Simulation summary

* cubic MoN4Sc3 (I-43m, No. 217): r2SCAN, for one domain at 0 K magnitude of d_33 along [001] 0.0 pC/N
* niobium tin carbide MAX phase(0001) surface: DFT-r2SCAN surface energy 1.6 J/m^2
* tetragonal B2Mo2Os (P4/mbm, No. 127): DFT-r2SCAN mass per unit volume 12.08 g/cm^3, formation energy with respect to competing phases 155 meV atom⁻¹, atomisation energy per atom 6.59 eV atom⁻¹, electronic DOS g(E_F) 0.46 per eV per atom
* hexagonal Ni6TaZr (P-6m2, No. 187): DFT-r2SCAN V/N 12 A^3/atom
* D019 Fe3Sn (P63/mmc): DFT-r2SCAN degree of elongation of the equilibrium particle shape 1.325, flatness of the minimum-surface-energy crystal shape 1, Wulff area ratio A_{hkl}/A_total for the dominant form 59 %, surface energy weighted by Wulff facet area fractions 1.35 J/m^2, E_form (5 nm NP) 0.220 eV atom⁻¹, Wadell sphericity of the Wulff polyhedron 0.92
* orthorhombic BeHg2Te3 (Imm2, No. 44): r2SCAN+rVV10 V/N 30 A^3/atom
* hexagonal barium zirconate (P6_3/mmc, No. 194): DFT-r2SCAN mass per unit volume 5.94 g/cm^3, formation energy with respect to competing phases 66 meV atom⁻¹, atomisation energy per atom 6.77 eV atom⁻¹; vs experiment: BaZrO3 (cubic perovskite, Pm-3m): density 6.23 g/cm³ (theoretical density)
* hexagonal BaLa3Se4 (P6_3/mmc, No. 194): r2SCAN+rVV10 V/N 30 A^3/atom
* monoclinic O48SeW11Zn12 (C2, No. 5): r2SCANh calculated E_g (with SOC) 3.84 eV, mass per unit volume 7.80 g/cm^3, formation energy with respect to competing phases 16 meV atom⁻¹
* tetragonal Ag2AsCuSe4 (I-4, No. 82): r2SCAN+rVV10 mass per unit volume 5.81 g/cm^3, formation energy with respect to competing phases 34 meV atom⁻¹, atomisation energy per atom 3.14 eV atom⁻¹
* hexagonal Al3C4Hf2(0001) surface (P6_3/mmc, No. 194): DFT (LDA) surface energy 1.8 J/m^2
* rhombohedral molybdenum triboride (R-3m, No. 166), dilute Ta impurity: DFT-r2SCAN enthalpy of solution of Ta -2.31 eV, Ta dissolution enthalpy under solute-saturated conditions 0.10 eV, lattice volume change per dissolved tantalum atom 2.3 Å³